formula & space group & functional & result \\
\hline
MgPb$_{2}$S$_{3}$ & #156 & DFT (PBEsol) & volume 29.5 Å³/atom \\
LaYHgZn & #216 & HSE06 hybrid DFT & bulk modulus 58 GPa \\